Calculated properties

| formula | space group | system | functional | hole eff. mass (directional harmonic avg.) [m₀] |
|---|---|---|---|---|
| Ba2LiScO4 | P4/mmm | -0.5% biaxial strain in the (001) plane | RPBE | 0.968 |